OH-terminated bixbyite In2O3(111) with a bridging OH density of 3.4 nm⁻², Si atom (in C3H9Si; bonded to 3 C, and to O of the surface) of reacted SiMe3Cl (split into C3H9Si (on O) and Cl (on In)), coverage 0.56 per nm²; HSE06 ΔSCF on r2SCAN+rVV10 geometries (remark: not checked against measurements; other products may be lower); core-level Si 2p3/2 binding-energy shift (relative to Si bonded to 3 C and Cl in gaseous SiMe3Cl): -2.69 eV
hydroxylated monoclinic HfO2(001), with 7.6 bridging OH per nm², Si atom (bonded to 4 Cl, and to O of the surface) of intact adsorbed SiCl4, coverage 0.95 per nm²; PBEsol ΔSCF on r2SCAN+rVV10 geometries (remark: not checked against measurements); core-level Si 2p3/2 binding-energy shift (relative to Si bonded to 4 Cl in gaseous SiCl4): -1.63 eV